[DFT-LDA] trigonal SiGe (P3m1), +0.75% shear strain between [1-100] and [0001] (remark: doubtful: the gap is so narrow that the bands may be inverted): directional harmonic mean hole mass ⟨1/mh*⟩⁻¹ = 0.141 m_0
[GGA-PBEsol] orthorhombic AlSc2N3 (Immm), +3% biaxial strain in the (001) plane: directional harmonic mean hole mass ⟨1/mh*⟩⁻¹ = 0.426 m_0, strain energy = 27.39 meV per atom, mean in-plane stress (negative in compression) = 13.78 GPa
[GGA-PBEsol] rhombohedral Ga4Cl7 (R-3m), at 2 GPa: directional harmonic mean hole mass ⟨1/mh*⟩⁻¹ = 1.992 m_0
[GGA-PBEsol] trigonal Zn2CdMgO4 (P3m1): directional harmonic mean hole mass ⟨1/mh*⟩⁻¹ = 0.473 m_0
[GGA-PBEsol] monoclinic SiGe5N8 (Pm), +3% biaxial strain in the (001) plane, other dimensions held: directional harmonic mean hole mass ⟨1/mh*⟩⁻¹ = 1.383 m_0, strain energy = 29.10 meV per atom, mean in-plane stress (negative in compression) = 12.38 GPa
[GGA-PBEsol] zinc-blende SnC: directional harmonic mean hole mass ⟨1/mh*⟩⁻¹ = 0.174 m_0
[optB88-vdW] orthorhombic AlB2N3 (Cmc2_1), at 12 GPa: directional harmonic mean hole mass ⟨1/mh*⟩⁻¹ = 1.248 m_0
[DFT-LDA] orthorhombic Hf2SrBaO6 (Amm2) (remark: doubtful): directional harmonic mean hole mass ⟨1/mh*⟩⁻¹ = 1.196 m_0
[GGA-PBEsol] monoclinic Zn2CdMgS4 (Cm): directional harmonic mean hole mass ⟨1/mh*⟩⁻¹ = 0.466 m_0
[PBE+D3(BJ)] InGaS2 (P-6m2): directional harmonic mean hole mass ⟨1/mh*⟩⁻¹ = 0.357 m_0, shear modulus (VRH average) = 19.03 GPa, isotropic Young's modulus in the Voigt–Reuss–Hill (VRH) scheme = 47.65 GPa, stiffness matrix element C11 = 88.19 GPa, stiffness matrix element C12 = 28.17 GPa
[LAK] TiZrHf2S8, free-standing 2D crystal: directional harmonic mean hole mass ⟨1/mh*⟩⁻¹ = 0.272 m_0
[r2SCAN meta-GGA] hexagonal HfSiC2 (P6_3mc): directional harmonic mean hole mass ⟨1/mh*⟩⁻¹ = 1.216 m_0
[GGA-PBE] GaAl2N3 (Cm), +1% biaxial strain in the (001) plane, other dimensions held: directional harmonic mean hole mass ⟨1/mh*⟩⁻¹ = 0.612 m_0, strain energy = 2.883 meV per atom, mean in-plane stress (negative in compression) = 4.281 GPa
[mBJ] rhombohedral Os4GeSi3 (R3), +3% biaxial strain in the (11-20) plane (remark: doubtful): directional harmonic mean hole mass ⟨1/mh*⟩⁻¹ = 0.768 m_0
[GGA-PBEsol] anatase TiO2 (I4_1/amd): directional harmonic mean hole mass ⟨1/mh*⟩⁻¹ = 1.408 m_0 [experiment: hole mass = 0.8 m_e (anatase)]
[r2SCAN meta-GGA] monoclinic Nb2LiKO6 (C2), +2.4% biaxial strain in the (001) plane, other dimensions held (remark: doubtful): directional harmonic mean hole mass ⟨1/mh*⟩⁻¹ = 2.020 m_0
[r2SCAN meta-GGA] monoclinic Mg2GeSiO6 (Cc), +3.6% uniaxial strain along [010], other dimensions held: directional harmonic mean hole mass ⟨1/mh*⟩⁻¹ = 4.136 m_0, σ (uniaxial, tension positive) = 4.897 GPa
[RPBE] tetragonal Be2Li2CS (P4mm): directional harmonic mean hole mass ⟨1/mh*⟩⁻¹ = 0.750 m_0
[revPBE] monoclinic Ge3Si3N8 (Pm), +1.5% biaxial strain in the (001) plane: directional harmonic mean hole mass ⟨1/mh*⟩⁻¹ = 1.169 m_0
[GGA-PBEsol] monoclinic Ga2GeSiO7 (Cm) (remark: doubtful): directional harmonic mean hole mass ⟨1/mh*⟩⁻¹ = 2.507 m_0
[r2SCAN meta-GGA] tetragonal NbYO4 (P-4m2) (remark: doubtful): directional harmonic mean hole mass ⟨1/mh*⟩⁻¹ = 1.389 m_0
[revPBE] tetragonal Al4PbCaS8 (P422): directional harmonic mean hole mass ⟨1/mh*⟩⁻¹ = 1.361 m_0
[GGA-PBE] wurtzite BN, +1.2% uniaxial strain along [1-100]: directional harmonic mean hole mass ⟨1/mh*⟩⁻¹ = 0.693 m_0, strain energy = 2.273 meV per atom, σ (uniaxial, tension positive) = 10.52 GPa
[PBE+D3(BJ)] trigonal Mo2SSe3 (P3m1), +1.5% shear strain between [1-100] and [11-20]: directional harmonic mean hole mass ⟨1/mh*⟩⁻¹ = 0.890 m_0, strain energy = 1.013 meV per atom, shear component of the stress tensor = 1.143 GPa